W<sub>2</sub>HfSi<sub>6</sub> (C2/m, monoclinic)
functional: PET-OMat-S (machine-learned potential)
bulk modulus: 172 GPa

AuAgMg<sub>2</sub> (Fm-3m, cubic)
functional: MACE-MPA-0 (machine-learned potential)
bulk modulus: 66 GPa

Al2AsSb (P-4m2)
functional: PBE
bulk modulus: 57 GPa

CdBe<sub>3</sub>SeTe<sub>3</sub> (Pmm2, orthorhombic)
functional: MACE-MPA-0 (machine-learned potential)
bulk modulus: 62 GPa

CdCoO<sub>2</sub> (P-4m2, tetragonal)
functional: SevenNet-l3i5 (machine-learned potential)
remark: not the ground state
bulk modulus: 94 GPa

Ga<sub>4</sub>Al<sub>2</sub>P<sub>5</sub>Sb (Pm, monoclinic)
functional: GFN1-xTB (tight binding)
bulk modulus: 69 GPa

AgAuSn (I4/mmm, tetragonal)
functional: MACE-MPA-0 (machine-learned potential)
bulk modulus: 66 GPa

Hf<sub>3</sub>Co<sub>3</sub>Ge<sub>2</sub>Si (P-6, hexagonal)
functional: SevenNet-l3i5 (machine-learned potential)
bulk modulus: 165 GPa

Ge<sub>2</sub>S<sub>3</sub>Se (P3m1, trigonal), lattice fixed to that of Sn<sub>2</sub>S<sub>3</sub>Se
functional: PBE+D3(BJ)
bulk modulus: 13 GPa

ThCoAl<sub>4</sub> (Cmcm, orthorhombic)
functional: PET-OMat-S (machine-learned potential)
bulk modulus: 100 GPa

KH<sub>2</sub>PO<sub>3</sub>Se (Cm, monoclinic)
functional: SevenNet-l3i5+D3(BJ) (machine-learned potential)
bulk modulus: 24 GPa

Ta<sub>4</sub>AlTe<sub>4</sub>Se<sub>4</sub> (F-43m, cubic)
functional: MACE-MPA-0 (machine-learned potential)
bulk modulus: 63 GPa